First-principles data

At the r2SCAN level, the N-terminated rock-salt TaN(111) / CsCl-type RuAl(110) junction (listed from the bottom up, matched at 12:8 surface cells, strained by up to 2.2%, each crystal's close-packed rows turned from the last one's by 8°) (remark: an idealized interface) shows an interlayer spacing (between the lower TaN and the upper RuAl) of 1.82 Å, a min. interfacial d(N-Al) (bottom TaN to top RuAl) of 2.04 Å, a min. interfacial d(N-Ru) (bottom TaN to top RuAl) of 2.03 Å, a min. interfacial d(Ta-Al) (bottom TaN to top RuAl) of 2.88 Å and a min. interfacial d(Ta-Ru) (bottom TaN to top RuAl) of 2.68 Å.

At the r2SCAN level, the Ti-terminated rock-salt TiN(111) / hcp Ru(0001) junction (stack given from the bottom upwards, 7:9 matched surface cells, coherency strain up to 1.2%, azimuthal misorientation 19° between successive crystals' close-packed rows) (remark: an idealized interface) shows an interlayer spacing (between the lower TiN and the upper Ru) of 2.23 Å, a minimum N-Ru distance between the bottom TiN layer and the top Ru layer of 3.44 Å and a minimum Ti-Ru distance between the bottom TiN layer and the top Ru layer of 2.40 Å.

According to r2SCAN, the fcc Ir(111) / Al-terminated θ-CuAl2(110) junction (bottom-up, matched 3:1 in-plane cells, ≤ 2% lattice strain, aligned close-packed directions) (remark: an idealized interface) has an interface plane spacing, Ir (lower) / CuAl2 (upper) of 1.75 Å, a nearest-neighbour Ir–Al distance from the lower Ir to the upper CuAl2 of 2.44 Å and a nearest-neighbour Ir–Cu distance from the lower Ir to the upper CuAl2 of 2.68 Å.

At the r2SCAN level, the bcc Mo(110)/bcc Mo(110) contact with an hcp Ru(0001) interlayer (2 atomic planes) (bottom-to-top order, 14:15:14 commensurate interface supercell (surface cells per layer), max. strain 1.8%, layer-to-layer twist of close-packed rows 11°, then 11°) (remark: an idealized interface; a layer is distorted or partly rebuilt) shows an interfacial separation between Ru and the underlying Mo of 2.23 Å and a minimum Mo-Ru distance between the bottom Mo layer and the Ru layer of 2.43 Å.

At the r2SCAN level, the bcc Mo(110) / 4 atomic planes of bcc Ta(110) / fcc Cu(111) junction (listed from the bottom up, matched at 7:7:9 surface cells, strained by up to 3.9%, each crystal's close-packed rows turned from the last one's by 0° then 6°) (remark: an idealized interface) shows an interfacial separation between Ta and the underlying Mo of 2.29 Å and a minimum Mo-Ta distance between the bottom Mo layer and the Ta layer of 2.78 Å.

At the r2SCAN level, the bcc Mo(110) / 4 atomic planes of fcc Ir(111) / bcc Mo(110) junction (bottom-to-top order, 14:15:14 commensurate interface supercell (surface cells per layer), max. strain 1.5%, layer-to-layer twist of close-packed rows 11°, then 11°) (remark: an idealized interface) shows an interfacial separation between Ir and the underlying Mo of 2.28 Å and a minimum Mo-Ir distance between the bottom Mo layer and the Ir layer of 2.48 Å.

At the r2SCAN level, the Si-terminated fluorite CoSi2(111) / 7 atomic planes of Ta-terminated rock-salt TaN(111) / Si-terminated fluorite CoSi2(111) junction (layers given from bottom to top, coincidence supercell of 9:13:9 surface cells, strain ≤ 0.4%, close-packed directions rotated by 14° then 14° from one crystal to the next, both leads in the same orientation) (remark: an idealized interface; a lower structure may exist) shows an interplanar spacing across the interface between the lower CoSi2 and the TaN of 1.97 Å, a minimum Si-N distance at the interface between the lower CoSi2 and the TaN of 3.29 Å, a minimum Si-Ta distance at the interface between the lower CoSi2 and the TaN of 2.43 Å, a minimum Co-N distance at the interface between the lower CoSi2 and the TaN of 3.30 Å and a minimum Co-Ta distance at the interface between the lower CoSi2 and the TaN of 2.69 Å.

At the r2SCAN+rVV10 level, the hcp Ru(0001) / one sheet of graphene / CsCl-type NiAl(110) junction (bottom→top, matched at 15:18:8 surface cells, ≤ 2.6% strain, relative twists 18° then 19° between adjacent close-packed rows, zigzag edge direction of the sheet) (remark: an idealized interface; a lower structure may exist) shows an interlayer spacing (between the lower Ru and the graphene) of 2.32 Å and a shortest Ru-C distance (between the lower Ru and the graphene) of 2.23 Å.

At the r2SCAN level, the fcc Cu(111) / C54 TiSi2(001) junction (bottom → top, 13:4 surface cells, max. strain 2.4%, θ = 15° between close-packed rows of successive crystals, axes a < b < c) (remark: an idealized interface) shows an interface plane spacing, Cu (lower) / TiSi2 (upper) of 2.13 Å, a nearest-neighbour Cu–Si distance from the lower Cu to the upper TiSi2 of 2.30 Å and a nearest-neighbour Cu–Ti distance from the lower Cu to the upper TiSi2 of 2.44 Å.

At the r2SCAN level, the bcc Mo(110)/Ta-terminated NaCl-type TaN(111) (11 atomic layers)/bcc Mo(110) stack (bottom-to-top order, 6:5:6 commensurate interface supercell (surface cells per layer), max. strain 0.9%, layer-to-layer twist of close-packed rows 19°, then 19°) (remark: an idealized interface) shows a spacing between the last plane of the lower Mo and the terminal TaN plane of 2.39 Å, a smallest molybdenum-nitrogen distance between the lower Mo and the TaN of 3.75 Å and a smallest molybdenum-tantalum distance between the lower Mo and the TaN of 2.63 Å.

At the r2SCAN level, the Ru2Al3(110) (Os2Al3-type) / TaN(111) (rock-salt, 7 atomic layers, Ta-terminated) / Ru2Al3(110) (Os2Al3-type) stack (bottom-to-top order, 4:15:4 commensurate interface supercell (surface cells per layer), max. strain 3.2%, layer-to-layer twist of close-packed rows 11°, then 11°) (remark: an idealized interface) shows an interplanar spacing across the interface between TaN and the upper Ru2Al3 of 2.34 Å, a shortest N–Al interatomic distance at the upper Ru2Al3/TaN interface of 3.69 Å, a shortest N–Ru interatomic distance at the upper Ru2Al3/TaN interface of 3.47 Å, a shortest Ta–Al interatomic distance at the upper Ru2Al3/TaN interface of 2.59 Å and a shortest Ta–Ru interatomic distance at the upper Ru2Al3/TaN interface of 2.48 Å.

According to r2SCAN, the structure consisting of two bcc W(110) leads separated by 4 monolayers of bcc Ta(110) (bottom-to-top order, ≤2.7% strain, close-packed directions aligned) (remark: an idealized interface) has an interplanar spacing across the interface between Ta and the upper W of 2.28 Å and a shortest interatomic distance between the Ta layer and the W above it of 2.79 Å.

According to r2SCAN, the fcc Cu(111) / Mo-terminated A15 Mo3Al(001) junction (bottom-up, matched 18:4 in-plane cells, ≤ 2.2% lattice strain, aligned close-packed directions) (remark: an idealized interface) has an interface plane spacing, Cu (lower) / Mo3Al (upper) of 0.86 Å, a nearest-neighbour Cu–Al distance from the lower Cu to the upper Mo3Al of 2.43 Å and a nearest-neighbour Cu–Mo distance from the lower Cu to the upper Mo3Al of 2.57 Å.

At the r2SCAN level, the bcc Mo/C40 NbSi2 interface with Mo(110) ∥ NbSi2(0001) as the contact planes (stack given from the bottom upwards, 11:4 matched surface cells, coherency strain up to 2.4%, azimuthal misorientation 11° between successive crystals' close-packed rows) (remark: an idealized interface) shows an interface plane spacing, Mo (lower) / NbSi2 (upper) of 2.29 Å, a nearest-neighbour Mo–Si distance from the lower Mo to the upper NbSi2 of 2.46 Å and a nearest-neighbour Mo–Nb distance from the lower Mo to the upper NbSi2 of 2.64 Å.

According to r2SCAN, the hcp Ru(0001) / 4 atomic planes of fcc Al(111) / hcp Ru(0001) junction (bottom-to-top order, ≤2.8% strain, close-packed directions aligned) (remark: an idealized interface) has an interplanar spacing across the interface between Al and the upper Ru of 2.05 Å and a shortest interatomic distance between the Al layer and the Ru above it of 2.59 Å.

According to r2SCAN, the C11b MoSi2(110) / 11 atomic planes of N-terminated rock-salt TiN(111) / C11b MoSi2(110) junction (listed from the bottom up, matched at 3:7:3 surface cells, strained by up to 0.8%, each crystal's close-packed rows turned from the last one's by 19° then 19°) (remark: an idealized interface) has an interplanar spacing across the interface between the lower MoSi2 and the TiN of 1.66 Å, a minimum Si-N distance at the interface between the lower MoSi2 and the TiN of 1.82 Å, a minimum Si-Ti distance at the interface between the lower MoSi2 and the TiN of 2.98 Å, a minimum Mo-N distance at the interface between the lower MoSi2 and the TiN of 2.11 Å and a minimum Mo-Ti distance at the interface between the lower MoSi2 and the TiN of 2.80 Å.